Calculations on a Zn atom (neighbours O at 1.92, 1.97 and 2.00 Å; nearest metal Zn at 2.49 Å; 2.06 Å from the defect) with the most spin in its sphere at an O vacancy (charge +1; the missing O was bonded to 1 In and 3 Zn; nearest metals Zn at 1.6 Å, In at 2.1 Å, Zn at 2.1 Å, Zn at 2.5 Å and Zn at 3.1 Å) in amorphous indium zinc oxide with an atomic In:Zn ratio of 1:3 with DFT-r2SCAN (remark: not checked against measurements; a learned potential made the glass; it may ionize in a larger cell; the isotropic part lacks core polarization; this form is never the stable one in HSE06) yield an isotropic ⁶⁷Zn hyperfine coupling of 216 MHz, a principal ⁶⁷Zn hyperfine value (smallest in size) of 206 MHz, a principal ⁶⁷Zn hyperfine value (middle in size) of 209 MHz and a principal ⁶⁷Zn hyperfine value (largest in size) of 232 MHz.
Calculations on an O atom (neighbours In at 2.09 Å (which has 5 O), In at 2.21 Å (6 O), In at 2.22 Å (6 O), In at 2.45 Å (6 O)) in amorphous InGaZnO4 of low density (5.53 g/cm³) (defect-free, quenched sample 2, 1 eV broadening, energy scale calibrated to ZnO's measured peak) with r²SCAN with a full core hole (remark: not checked against measurements; a learned potential made the glass) yield a peak cross-section of the O K-edge absorption (1st of 3 peaks) of 0.99 Mb, a peak cross-section of the O K-edge absorption (2nd of 3 peaks) of 0.81 Mb and a peak cross-section of the O K-edge absorption (3rd of 3 peaks) of 0.36 Mb.
Calculations on an O atom (bonded to 4 In; 3.52 Å from the defect) at interstitial H (charge -1; as H on metal; nearest metals In at 1.9 Å, In at 2.1 Å, In at 3.6 Å, In at 3.7 Å and In at 3.8 Å) in amorphous In-Zn oxide (In:Zn = 2:1) with DFT-r2SCAN (remark: such values missed their lab check; a learned potential made the glass; usually not the lowest form at this charge) yield a quadrupole coupling C_Q of ¹⁷O of 1.16 MHz and a field-gradient asymmetry η of 0.89.
Calculations on polar orthorhombic (Pca21) ZrO2 with Ba on 3.12% of the cation sites and compensating vacancies on 1.56% of the O sites ((111) film at 0% biaxial strain, one quasi-random Zr31BaO63 cell) with r²SCAN+rVV10 yield an effective coordination number of Ba of 7.0, a mean bond length of Ba of 2.600 Å, an effective coordination number of Zr of 6.6, a mean bond length of Zr of 2.143 Å, an effective coordination number of O of 3.3 and a mean bond length of O of 2.143 Å.
With ωB97M-V//r²SCAN+rVV10, we obtain for the reaction N-H* + N-AlCl2* → (N)2AlCl* + HCl (later ligand exchange; following N-H* + AlCl3 → N-AlCl2* + HCl; the grafted Al is bonded to one N and two NH2 of the surface) on NH2- and H-covered AlN(10-10), each outermost Al bearing one NH2 and each outermost N one H (0.93 nm² simulation cell) (remark: r2SCAN+rVV10 missed its lab check on barriers; may be largely strain; other bonds change too; the saddle may be that of another motion) an activation barrier of 1.96 eV, a reverse barrier (from the adsorbed products) of 0.30 eV and an overall barrier (largest rise from any state to a later one, desorption included) of 3.19 eV.
With DFT-PBEsol, we obtain for the Cd impurity on the (111) surface of cubic Pd (#225) (vicinal (332) face without reconstruction, 12.7 Å terraces separated by close-packed B ledges (triangular microfacets), one Cd solute per 8.2 Å of ledge, replacing an outermost-layer Pd atom at the centre of the terrace) a height above the unrelaxed terrace of 0.25 Å and a shortest Cd-Pd distance of 2.75 Å.
With DFT-r2SCAN, we obtain for an In atom (bonded to 5 O; 2.66 Å from the defect) at interstitial H (charge +1; as a hydroxyl; nearest metals Ga at 2.4 Å, In at 2.6 Å, In at 2.7 Å, In at 2.8 Å and In at 3.1 Å) in amorphous In-Ga-Zn oxide (In:Ga:Zn = 2:1:3) (remark: not checked against measurements; a learned potential made the glass; without the cell's charged background, about 0.2 eV higher per unit of positive charge; with the core hole its sign may differ) an initial-state In 1s binding-energy shift (relative to its element's mean in the defect-free film) of 0.28 eV and an initial-state In 1s binding-energy shift (relative to the same atom without the defect) of 0.07 eV.
With ωB97M-V/SMD//B3LYP-D4 with no outer waters, we obtain for the [Co(C3H2O4)(H2O)4] species in an aqueous medium (octahedral, quartet, ligand bound by 2 carboxyl O; ligand, in any protonation state: malonate) an intrinsic atomic orbital charge on Co of 1.42 e, an intrinsic atomic orbital charge on the malonate ligand of -1.74 e, a mean intrinsic atomic orbital charge per water ligand of 0.08 e, an intrinsic atomic orbital charge on the most positive H of 0.432 e and a spin population on Co of 2.79.
With RPBE ΔSCF on r²SCAN+rVV10 geometries, we obtain for a C atom (bonded to 3 H and C; 2.4 Å above the adsorbate-free surface's top heavy atom) of intact adsorbed C2H6 on Ir(111), with a quarter layer of O in fcc hollows (2×2) (coverage 0.98 per nm²) a core-level C 1s binding energy (from the Fermi level, calibrated to one measured line) of 283.99 eV.
Calculations on an As dangling bond (backed by two Ga and one Al) near the interface of Al2O3 on As-terminated GaAs(001) (1.0 Å into the GaAs from interface 2, the lower As-terminated (001) face of GaAs against Al2O3, total charge 0, reaction: As• + H2O → As-OH + H) with DFT-r2SCAN (remark: one path at one site in one model; the released atom ends up bonded, not free; an end point may not be fully relaxed; more than one step, with one saddle converged; the products have a lower arrangement; not checked against measurements) yield a reverse barrier of 0.03 eV.
Calculations on an O atom (bonded to 3 Ga; 2.70 Å from the defect) at an O vacancy holding one H (charge +1; as H on metal; the missing O was bonded to 3 Ga; nearest metals Ga at 1.7 Å, Ga at 1.9 Å, Ga at 2.1 Å, Ga at 3.3 Å and Ga at 3.4 Å) in non-crystalline Ga2O3 with DFT-r2SCAN (remark: such values missed their lab check; a learned potential made the glass) yield a quadrupole coupling C_Q of ¹⁷O of 6.57 MHz and a field-gradient asymmetry η of 0.08.
With r²SCAN+rVV10, we obtain for atomic N adsorbed on chlorinated monoclinic HfO2(-111), with 2.3 terminal Cl and 6.9 bridging Cl per nm² (coverage of 0.76 nm⁻²) (remark: at best metastable, as a reacted form is lower in r2SCAN+rVV10) a shortest bond from adsorbate N to surface Hf of 2.18 Å and a shortest bond from adsorbate N to surface Cl of 1.69 Å.
With r²SCAN ΔSCF on r²SCAN+rVV10 geometries, we obtain for an N atom (in C6H17HfN2O2; bonded to 2 C and Hf; one of 2 alike) of the adsorbed product of the step O-Hf(NEtMe)3* + H2O2 → O-Hf(NEtMe)2(OOH)* + HNEtMe (earlier: Hf(NEtMe)4 binds at O-H and loses NEtMe as HNEtMe) on α-cristobalite SiO2(101) surface with 4.9 single silanol groups per nm² (surface coverage 0.61 nm⁻²) (remark: not checked against measurements; the product may have lower forms) a core-level N 1s binding-energy shift (relative to N bonded to 2 C and Hf in gaseous Hf(NEtMe)4) of 0.07 eV, an initial-state part of the N 1s shift (relative to N bonded to 2 C and Hf in gaseous Hf(NEtMe)4) of 0.50 eV and a final-state (screening) part of the N 1s shift (relative to N bonded to 2 C and Hf in gaseous Hf(NEtMe)4) of -0.43 eV.
Calculations on the band of the symmetric Mo-Cl stretch of Cl bonded to Mo (one mode per cell) at the reacting site after the step N-H* + MoCl5 → N-MoCl4* + HCl on (0001) face of beta-Si3N4 carrying 6.0 NH2 sites and 6.0 NH sites per nm² (slab model with a cell area of 1.5 nm²) with rev-vdW-DF2 (remark: not checked against measurements; the product may have lower forms; less sure, as it couples to atoms that were held) yield an infrared intensity (per cell, field normal to the surface) of 7.5 km/mol.
Calculations on the band of the twist of CH2 bonded to C and S (mixed with the rock of CH3 bonded to C; the lower in wavenumber of 2 such; one mode per cell) at the reacting site after the step EtSH → SEt* + H* (EtSH dissociates at a bond to H) on clean (111) surface of copper (slab model with a cell area of 0.9 nm²) with DFT-PBEsol (remark: not checked against measurements; the product may have lower forms) yield an infrared intensity (per cell, field normal to the surface) of 0.4 km/mol.
Calculations on a Ga atom (bonded to 4 O at 1.82 to 1.89 Å) in amorphous gallium zinc oxide with an atomic Ga:Zn ratio of 1:2 (undefected host, quenched structure no. 1) with LAK on r²SCAN geometries (remark: such values missed their lab check; a learned potential made the glass) yield a quadrupole coupling C_Q of ⁷¹Ga of 20.8 MHz.